{"formula": "gas-phase dissociative ionization e⁻ + CuCl(PMe3) → Cu(PMe3)⁺ + Cl + 2 e⁻", "xc": "r2SCAN-D4//ωB97X-D3(BJ)", "remark": "not checked against measurements", "thermochemical threshold E_th(0 K) [eV]": 10.51}
{"formula": "ionizing collision of an electron with a free GeCl3 molecule producing GeCl2 + Cl⁺ + 2e", "xc": "B2GP-PLYP-D3(BJ)//ωB97X-D3(BJ)", "remark": "not checked against measurements", "thermochemical threshold E_th(0 K) [eV]": 14.80}
{"formula": "gas-phase electron-impact dissociative ionization Al(SiH3) + e⁻ → SiH3⁺ + Al + 2e⁻", "xc": "B2GP-PLYP-D3(BJ)//ωB97X-D3(BJ)", "remark": "not checked against measurements", "thermochemical threshold E_th(0 K) [eV]": 10.40}
{"formula": "gas-phase dissociative electron attachment e⁻ + ZnMeI → ZnI + CH3⁻", "xc": "ωB97M-V//ωB97X-D3(BJ)", "remark": "not checked against measurements", "thermochemical threshold E_th(0 K) [eV]": 3.03}
{"formula": "the gas-phase dissociative electron attachment e⁻ + BMe2(SMe) → BMe2⁻ + SMe", "xc": "PBE0-D3(BJ)//ωB97X-D3(BJ)", "remark": "not checked against measurements", "thermochemical threshold E_th(0 K) [eV]": 4.57}
{"formula": "the gas-phase ion-pair formation e⁻ + [LiF]2 → LiF⁺ + LiF⁻ + e⁻", "xc": "ωB97M-V//ωB97X-D3(BJ)", "remark": "not checked against measurements", "thermochemical threshold E_th(0 K) [eV]": 13.31}
{"formula": "gas-phase dissociative electron attachment e⁻ + MeOH → CH2OH⁻ + H", "case": "parent molecule: methanol", "xc": "B2GP-PLYP-D3(BJ)//ωB97X-D3(BJ)", "remark": "not checked against measurements", "thermochemical threshold E_th(0 K) [eV]": 4.30}
{"formula": "AlHCl⁻ + H dissociation channel of electron attachment to an isolated AlH2Cl molecule", "xc": "B2GP-PLYP-D3(BJ)//ωB97X-D3(BJ)", "remark": "not checked against measurements", "thermochemical threshold E_th(0 K) [eV]": 2.00}
{"formula": "gas-phase dissociative ionization e⁻ + MgH(OiPr) → Mg(OiPr)⁺ (rearranged) + H + 2 e⁻", "xc": "B2GP-PLYP-D3(BJ)//ωB97X-D3(BJ)", "remark": "not checked against measurements", "thermochemical threshold E_th(0 K) [eV]": 10.02}
{"formula": "gas-phase dissociative electron attachment e⁻ + LaCl3(OMe2) → LaCl3⁻ + Me2O", "xc": "B2GP-PLYP-D3(BJ)//ωB97X-D3(BJ)", "remark": "not checked against measurements", "thermochemical threshold E_th(0 K) [eV]": -0.16}
{"formula": "reaction POBr2(g) + e⁻ → PBr2(g) + O⁻(g)", "xc": "B2GP-PLYP-D3(BJ)//ωB97X-D3(BJ)", "remark": "not checked against measurements", "thermochemical threshold E_th(0 K) [eV]": 3.42}
{"formula": "gas-phase ion-pair formation e⁻ + WO(OMe) → WO⁻ + OCH3⁺ (rearranged) + e⁻", "xc": "B2GP-PLYP-D3(BJ)//ωB97X-D3(BJ)", "remark": "not checked against measurements", "thermochemical threshold E_th(0 K) [eV]": 10.77}
{"formula": "gas-phase ion-pair formation e⁻ + Me2SO2 → CH3SO2CH2⁺ (rearranged) + H⁻ + e⁻", "case": "parent molecule: dimethyl sulfone", "xc": "CCSD(T)//ωB97X-D3(BJ)", "remark": "not checked against measurements", "thermochemical threshold E_th(0 K) [eV]": 11.24}
{"formula": "the gas-phase dissociative ionization e⁻ + InMe2(SiCl3) → InMe(SiCl3) + CH3⁺ + 2 e⁻", "xc": "B2GP-PLYP-D3(BJ)//ωB97X-D3(BJ)", "remark": "not checked against measurements", "thermochemical threshold E_th(0 K) [eV]": 12.37}
{"formula": "V(O)H2⁻ + H dissociation channel of electron attachment to an isolated V(O)H3 molecule", "xc": "ωB97M-V//ωB97X-D3(BJ)", "remark": "not checked against measurements; unsure, as CCSD(T) disagrees", "thermochemical threshold E_th(0 K) [eV]": -0.03}
{"formula": "the gas-phase dissociative electron attachment e⁻ + AlF2 → AlF + F⁻", "xc": "PBE0-D3(BJ)//ωB97X-D3(BJ)", "remark": "not checked against measurements", "thermochemical threshold E_th(0 K) [eV]": 1.28}
{"formula": "the gas-phase ion-pair formation e⁻ + InMe3 → InMe2⁺ + CH3⁻ + e⁻", "xc": "PBE0-D3(BJ)//ωB97X-D3(BJ)", "remark": "not checked against measurements", "thermochemical threshold E_th(0 K) [eV]": 8.48}
{"formula": "gas-phase dissociative ionization e⁻ + IrMe(CO)3 → IrMe(CO)2 + CO⁺ + 2 e⁻", "xc": "ωB97M-V//ωB97X-D3(BJ)", "remark": "not checked against measurements", "thermochemical threshold E_th(0 K) [eV]": 16.03}
{"formula": "gas-phase ion-pair formation e⁻ + Ga(iPr)2 → Ga(iPr)⁺ + iPr⁻ + e⁻", "xc": "B2GP-PLYP-D3(BJ)//ωB97X-D3(BJ)", "remark": "not checked against measurements", "thermochemical threshold E_th(0 K) [eV]": 8.44}
{"formula": "gas-phase ion-pair formation e⁻ + CoCl2(NMe3) → CoCl2⁻ + NMe3⁺ + e⁻", "xc": "ωB97M-V//ωB97X-D3(BJ)", "remark": "not checked against measurements", "thermochemical threshold E_th(0 K) [eV]": 6.49}
{"formula": "ionizing collision of an electron with a free Ni(O)H molecule producing NiO + H⁺ + 2e", "xc": "r2SCAN-D4//ωB97X-D3(BJ)", "remark": "not checked against measurements; a ground state's spin is unsure", "thermochemical threshold E_th(0 K) [eV]": 15.65}
{"formula": "MoOCl2⁻ + Cl dissociation channel of electron attachment to an isolated MoOCl3 molecule", "xc": "CCSD(T)//ωB97X-D3(BJ)", "remark": "not checked against measurements; some of this molecule's thresholds have a large triples correction", "thermochemical threshold E_th(0 K) [eV]": 1.13}
{"formula": "gas-phase dissociative electron attachment e⁻ + ZrCl(OEt) → ZrCl + OEt⁻", "xc": "B2GP-PLYP-D3(BJ)//ωB97X-D3(BJ)", "remark": "not checked against measurements; a ground state's spin is unsure", "thermochemical threshold E_th(0 K) [eV]": 3.79}
{"formula": "the gas-phase dissociative electron attachment e⁻ + Ru(OH) → Ru⁻ + OH", "xc": "ωB97M-V//ωB97X-D3(BJ)", "remark": "not checked against measurements; an atom's spin-orbit lowering may be too small", "thermochemical threshold E_th(0 K) [eV]": 2.50}